Simulation summary

* monoclinic Ti₂RuO₆ (P2₁/c, #14): r²SCAN+U ρ 5.14 g cm⁻³, energy above the lowest-energy combination of other phases 27 meV atom⁻¹
* monoclinic Sr₂In₃N₂ (C2/m, #12): DFT-r2SCAN ρ 5.89 g cm⁻³, energy above the lowest-energy combination of other phases 228 meV atom⁻¹, atomization energy per atom 3.25 eV per atom, density of states at the Fermi energy 0.21 per eV per atom
* rhombohedral InTi₄N₅ (R-3m, #166): DFT-r2SCAN ρ 5.69 g cm⁻³, energy above the lowest-energy combination of other phases 112 meV atom⁻¹, atomization energy per atom 6.00 eV per atom, density of states at the Fermi energy 0.15 per eV per atom
* monoclinic Sr₃TaO₅ (Cm, #8): DFT-r2SCAN ρ 6.11 g cm⁻³, energy above the lowest-energy combination of other phases 97 meV atom⁻¹, atomization energy per atom 6.08 eV per atom
* CaLaN (P4/nmm): r²SCAN+rVV10 ρ 4.31 g cm⁻³, atomization energy per atom 4.75 eV per atom
* W2CuSn (P21/m): DFT-r2SCAN ρ 12.92 g cm⁻³, energy above the lowest-energy combination of other phases 89 meV atom⁻¹, atomization energy per atom 5.68 eV per atom, density of states at the Fermi energy 0.36 per eV per atom
* rhombohedral LiInGeAs (R-3m, #166): r²SCAN+rVV10 ρ 4.97 g cm⁻³, energy above the lowest-energy combination of other phases 13 meV atom⁻¹, atomization energy per atom 3.25 eV per atom, density of states at the Fermi energy 0.00 per eV per atom
* monoclinic CoGaGeO₅ (Cc, #9): r²SCAN+U ρ 6.41 g cm⁻³, energy above the lowest-energy combination of other phases 84 meV atom⁻¹
* orthorhombic HfMnGe (Pnma, #62): DFT-r2SCAN ρ 10.27 g cm⁻³, energy above the lowest-energy combination of other phases 9 meV atom⁻¹, atomization energy per atom 5.11 eV per atom, density of states at the Fermi energy 0.26 per eV per atom
* Ba12Lu5Bi9O42 (C2/m): r²SCANh ρ 7.92 g cm⁻³, energy above the lowest-energy combination of other phases 47 meV atom⁻¹
* Ti5Cu8Ga3 (P4/mmm): DFT-r2SCAN ρ 7.26 g cm⁻³, energy above the lowest-energy combination of other phases 55 meV atom⁻¹, atomization energy per atom 4.15 eV per atom, density of states at the Fermi energy 0.50 per eV per atom
* tetragonal ScRhCu₂ (P4, #75): DFT-r2SCAN ρ 7.93 g cm⁻³, energy above the lowest-energy combination of other phases 115 meV atom⁻¹, atomization energy per atom 4.74 eV per atom, density of states at the Fermi energy 0.31 per eV per atom